First-principles data

Task: estimate the MACE-MPA-0 (machine-learned potential) result for ZnRuGa (space group Cmcm) (remark: without LO-TO splitting).
Answer: top optical phonon 196 cm-1

Task: estimate the SCAN result for vacancy-ordered double perovskite cesium hexabromostannate.
Answer: volume 36.0 Å³/atom